{"formula": "Lu2SSe2", "sg": "#71", "case": "under uniaxial strain of -2% in the [001] direction", "xc": "DFT-r2SCAN", "conduction-band effective mass [m_e]": 0.37}
{"formula": "Sr10N4SeS3", "sg": "#1", "case": "-3% biaxial strain in (010), no Poisson relaxation", "xc": "HSE03", "conduction-band effective mass [m_e]": 0.32}
{"formula": "CsInBiH", "sg": "P3m1", "xc": "DFT-r2SCAN", "remark": "doubtful: the gap is so narrow that the bands may be inverted", "conduction-band effective mass [m_e]": 0.03}
{"formula": "Cs4AuI2Cl", "sg": "P-1", "xc": "DFT-r2SCAN", "remark": "doubtful", "conduction-band effective mass [m_e]": 0.71}
{"formula": "CsMnBr3", "sg": "#194", "case": "biaxially strained by +2% in the (0001) plane", "xc": "BEEF-vdW", "remark": "not the ground state", "conduction-band effective mass [m_e]": 2.02}
{"formula": "AsSeF", "sg": "P63mc", "xc": "DFT-PBEsol", "conduction-band effective mass [m_e]": 0.17}
{"formula": "Hg3Mg5S7Se", "sg": "#156", "xc": "DFT (LDA)", "conduction-band effective mass [m_e]": 0.13}
{"formula": "CO2", "sg": "#60", "case": "under 4.5 GPa", "xc": "DFT (LDA)", "conduction-band effective mass [m_e]": 1.54}